Calculations on the etch step (*O)3Si(NH2) + HCl(g) → (*O)2SiCl(NH2) + *OH (HCl breaking the Si-O back bond) on hydroxylated (101) face of α-cristobalite (SiO$_2$) bearing 4.9 Q³ silanols per nm² (1.63 nm² cell) with rev-vdW-DF2//r2SCAN+rVV10 (remark: r2SCAN+rVV10 missed its lab check on barriers; a higher saddle may lie on the way; a proton is already shared or passed in the adsorbed state) yield an activation energy from the adsorbed state of 1.88 eV and an overall activation energy (maximum energy increase from any state to any subsequent state) of 1.88 eV.

Calculations on the etch step (*Ge)Ge(OH)3 + HF(g) → *GeH + GeF(OH)3(g) (HF breaking the last Ge-Ge back bond) on hydrogen-terminated germanium (111) with one Ge-H bond per top-layer atom (1.25 nm² cell) with HSE06-D3(BJ)//r2SCAN+rVV10 with a ωB97M-V cluster correction (remark: r2SCAN+rVV10 missed its lab check on barriers) yield an activation energy from the adsorbed state of 2.20 eV, a transition-state energy relative to the separated reactants of 1.66 eV and a backward activation energy E$_a$,b (adsorbed products as reference) of 1.80 eV.

With HSE06-D3(BJ)//r2SCAN+rVV10, we obtain for the etch step (*Si)3SiCl + H2O(g) → (*Si)3Si(OH) + HCl(g) (H2O replacing Cl) on chlorine-terminated silicon (111) with one Si-Cl bond per top-layer atom (1.15 nm² cell) (remark: r2SCAN+rVV10 missed its lab check on barriers) an activation energy from the adsorbed state of 1.17 eV, a transition-state energy relative to the separated reactants of 1.06 eV, a backward activation energy E$_a$,b (adsorbed products as reference) of 1.12 eV and an effective barrier (largest energy rise from an earlier to a later state along the pathway, including desorption) of 1.17 eV.